the intermediate in the aqueous cleavage of the Ge-O bond of Ge(SiH3)3-OH (a cluster model of SiGe) by OH⁻, 3 further explicit waters, etchant at 1 mol/L, associative path; at this point: adduct by ωB97M-V/SMD//B3LYP-D4 -> Ge-O Wiberg bond order (bond to the leaving group) 0.31, charge of the central Ge in Knizia's intrinsic atomic orbital scheme 0.33 e, net atomic charge of the leaving O from IAO population analysis -0.88 e
the intermediate in the aqueous cleavage of the Ge-O bond of Ge(SiH3)3-OH (a cluster model of SiGe) by acid hydrolysis with H3O⁺, 3 further explicit waters, etchant at 1 mol/L, associative path; at this point: adduct by ωB97M-V/SMD//B3LYP-D4 (remark: a structure keeps a stray imaginary mode) -> Ge-O Wiberg bond order (bond to the leaving group) 0.17, charge of the central Ge in Knizia's intrinsic atomic orbital scheme 0.25 e, net atomic charge of the leaving O from IAO population analysis -0.75 e
first transition state in the aqueous cleavage of the Ge-O bond of Ge(OH)F2-OSiH3 (a cluster model of SiGe's oxide) by HF2⁻, 3 further explicit waters, etchant at 1 mol/L, associative path; at this point: Ge-F forms and H transfer by ωB97M-V/SMD//B3LYP-D4 -> Ge-O Wiberg bond order (bond to the leaving group) 0.79, charge of the central Ge in Knizia's intrinsic atomic orbital scheme 1.90 e, net atomic charge of the leaving O from IAO population analysis -0.97 e